Computed values

Calculations on Sb substituting for S (site 2 of 4) in RbVP2S7 in C2 (1 in 28) with DFT-PBEsol yield a net spin magnetization integrated over the cell of 7 μ_B and a maximum spin magnetic moment on a single atom of 1.661 μ_B. With DFT-PBEsol, we obtain for the point defect Si_As in In6N2P3As in Cm, no. 8 (1 in 4) (remark: doubtful) a net spin magnetization integrated over the cell of 0.222 μ_B and a maximum spin magnetic moment on a single atom of 0.040 μ_B. Calculations on the point defect Ge_O in IrCa4O6 in R-3c, no. 167 (1 in 24) with DFT (LDA) yield a net spin magnetization integrated over the cell of 1.998 μ_B and a maximum spin magnetic moment on a single atom of 0.453 μ_B. With vdW-DF, we obtain for the point defect O_i[0] in BiIn2IrO8 in Cmmm, no. 65 (24-atom cell) (remark: not the ground state; doubtful: the moment doesn't fit the electron count, so bands are partly filled on this k-mesh) a net spin magnetization integrated over the cell of 3.346 μ_B and a maximum spin magnetic moment on a single atom of 0.828 μ_B. Calculations on Cs8SeCl5Br2 in P2/m, no. 10 (far pair) with DFT-r2SCAN yield a net spin magnetization integrated over the cell of 2 μ_B, a maximum spin magnetic moment on a single atom of 0.872 μ_B and an energy of the pair relative to the two isolated defects of 0.005 eV. Calculations on the point defect Cu_Hg (site 2 of 2) in HgCdMgS3 in P3m1, no. 156 (1 in 6) with r²SCAN+D3(BJ) (remark: doubtful: the moment doesn't fit the electron count, so bands are partly filled on this k-mesh) yield a net spin magnetization integrated over the cell of 0.556 μ_B and a maximum spin magnetic moment on a single atom of 0.222 μ_B. Calculations on the point defect Pb_Nb in M-NbYO4 (1 in 4) with DFT-r2SCAN yield a net spin magnetization integrated over the cell of 1 μ_B and a maximum spin magnetic moment on a single atom of 0.190 μ_B. With r²SCAN+rVV10, we obtain for the point defect P_O in CoB2SnO6 in R-3, no. 148 (1 in 18) a net spin magnetization integrated over the cell of 10 μ_B and a maximum spin magnetic moment on a single atom of 2.687 μ_B. Calculations on a neutral P vacancy in Cs2MgCdP2 in P-4m2 (24-atom cell) with PBEsol+D3(BJ) (remark: doubtful: the run may have ended in a false, metastable or unconverged electronic or spin state) yield a net spin magnetization integrated over the cell of 0.000 μ_B and a maximum spin magnetic moment on a single atom of 0.000 μ_B. With DFT-PBEsol, we obtain for the point defect Vac_Ga[0] in Al2GaAs3 in Cmc2_1, no. 36 (72-atom cell) (remark: doubtful) a net spin magnetization integrated over the cell of 0.489 μ_B and a maximum spin magnetic moment on a single atom of 0.081 μ_B. Calculations on the point defect Co_Cu in 3R beta-CuCNS in R3m, no. 160 (12.5% Co) with DFT-PBEsol yield a net spin magnetization integrated over the cell of 1.999 μ_B and a maximum spin magnetic moment on a single atom of 1.579 μ_B. Calculations on the point defect Ge_Sb (3-fold site) in stibnite Sb2S3 (1 in 16) with DFT-r2SCAN yield a net spin magnetization integrated over the cell of 1 μ_B and a maximum spin magnetic moment on a single atom of 0.216 μ_B.